DFT results

crystal  symmetry  system  method  remark  result
tetragonal Zr$_2$N  I4$_1$/amd  (001) plane strained biaxially by +4.5%  mBEEF  -  DOS within ~0.2 eV of E$_F$ 0.567 states/eV per atom; E$_{strain}$ 60.09 meV/atom; avg. in-plane stress (+ = tension) 11.69 GPa
monoclinic TaNbV$_3$  Cm  3 GPa  PBEsol  -  wavenumber of the lowest-lying optical phonon at the Brillouin zone centre (negative if imaginary) 137.9 cm^-1
MgPbSn4Se6  P2/m  -  PBEsol  -  volume per atom 26 Å3/atom
trigonal Cd$_5$HgSe$_4$Te$_2$  P3m1  -  PBEsol  -  E$_{form}$ -0.4 eV/atom
In4PbGe3Te4  Cm  -  HSE06  doubtful: it includes the strain energy of another functional's geometry  energy of mixing ΔE$_{mix}$ (reference states: InGeTe and InPbTe, both in space group R-3m) -2.668 meV/atom
NiAuPb2  P-3m1  -  PBEsol+DMFT  -  largest screened d-shell local moment in the paramagnetic phase 0.112 μB; largest equal-time local magnetic moment of any d shell 0.971 μB; quasi-particle mass in units of the bare band mass 1.239
orthorhombic Ba$_2$Cd$_2$Au$_4$ZnAg  C222  -  vdW-DF-C09  -  theoretical band gap E$_g$ 0.0 eV
monoclinic Ba$_2$SrCaO$_4$  P2/m  -  DD-r2SCANH  -  theoretical band gap E$_g$ 4.9 eV
orthorhombic CsKTlTaSe$_4$  I222  -  LDA  doubtful: it includes the strain energy of another functional's geometry  E$_{form}$ -0.9 eV/atom
rhombohedral KLu$_2$NbO$_6$  R3  -  r2SCAN+D3(BJ)-ATM  doubtful: it includes the strain energy of another functional's geometry  E$_{form}$ -3.3 eV/atom
SrCr2Sb2  P-3m1  -  PBEsol+SOC  -  net magnetic moment μ 1.6 Bohr magnetons per atom
Fe2Al  I4/mmm  -  PBEsol+DMFT  -  largest screened d-shell local moment in the paramagnetic phase 1.116 μB; largest equal-time local magnetic moment of any d shell 2.014 μB; quasi-particle mass in units of the bare band mass 2.845
monoclinic W$_4$Se$_3$STe$_4$  Pm  -  rVV10  -  CBM effective mass 0.73 m0
orthorhombic Ta$_2$WCO$_2$  Amm2  -  PBEsol  without LO-TO splitting  maximum zone-center phonon frequency (no LO-TO splitting) 603 cm^-1
orthorhombic Na$_2$PtS$_2$  Immm  -  PBEsol  without LO-TO splitting  maximum zone-center phonon frequency (no LO-TO splitting) 354 cm^-1
cubic Zr$_2$MoAu  Fm-3m  (001) plane strained biaxially by +1%  PET-OMat-S (machine-learned potential)  without LO-TO splitting  maximum zone-center phonon frequency (no LO-TO splitting) 193 cm^-1
tetragonal K$_2$CdSiS$_4$  I-42m  -  BEEF-vdW  -  CBM effective mass 0.39 m0
monoclinic Pb$_4$Cd$_2$Se$_3$STe$_2$  Cm  -  AM05  doubtful: it includes the strain energy of another functional's geometry  E$_{form}$ -0.4 eV/atom
orthorhombic AlBN$_2$  Pmc2$_1$  -  LC-ωPBE  -  theoretical minimum direct energy gap 11.67 eV
hexagonal Sc$_3$AlB$_8$  P6/mmm  -  PBEsol  -  DOS within ~0.4 eV of E$_F$ 0.239 states/eV per atom; modulus of rigidity (Hill average) 186.3 GPa; aggregate Young's modulus Y (VRH) 427.6 GPa; elastic tensor component C$_{11}$ 523.6 GPa; elastic tensor component C$_{12}$ 81.43 GPa; elastic tensor component C$_{13}$ 56.36 GPa
hexagonal Mg$_3$Ir$_2$PdIn$_3$  P-62m  -  SevenNet-l3i5 (machine-learned potential)  -  E$_{form}$ -0.4 eV/atom
monoclinic Ag$_2$CdSiSe$_3$Te  Cm  -  HSE06  -  a-axis length 8.509 angstrom; unit-cell parameter b 8.344 angstrom; unit-cell parameter c 7.431 angstrom; D$_{calc}$ 5.481 g/cm3; mean nearest-neighbour distance 2.461 angstrom; conventional-cell β 124.1 deg
SrTi2N3  Immm  -  HSE03  -  theoretical band gap E$_g$ 0.0 eV
Mg4ZnS3Se2  R3m  -0.5% biaxial strain in the (0001) plane  LDA+U  -  theoretical band gap E$_g$ 2.4 eV
Ga3AlAs2Sb2  P3m1  -3% biaxial strain in the (11-20) plane  r2SCAN  -  E$_{strain}$ 19.63 meV/atom; avg. in-plane stress (+ = tension) -4.166 GPa
trigonal HfNb$_2$Ru$_3$N$_6$  P312  -  MACE-MPA-0 (machine-learned potential)  -  volume per atom 10 Å3/atom
monoclinic Co$_2$NiAl$_3$  C2/m  -  r2SCAN  -  E$_{form}$ -0.4 eV/atom
tetragonal Mg$_2$SiGeBi$_4$  I-4  -  SG4  without LO-TO splitting  maximum zone-center phonon frequency (no LO-TO splitting) 299 cm^-1
triclinic Li$_2$MgSnSe$_3$S  P1  -  optB88-vdW  -  theoretical band gap E$_g$ 1.6 eV
tetragonal ordered In$_{0.75}$Ga$_{0.25}$Bi  I-42m  keeping the In$_3$GaSb$_4$ lattice  HSE06  -  theoretical band gap E$_g$ 0.0 eV
tetragonal Mg$_2$AgGaS$_4$  I-42m  -  PET-MAD-S 1.6 (machine-learned potential)  -  E$_{form}$ -1.2 eV/atom
tetragonal K$_2$Li$_2$SeTe  P4mm  -  HSE06  -  theoretical band gap E$_g$ 3.2 eV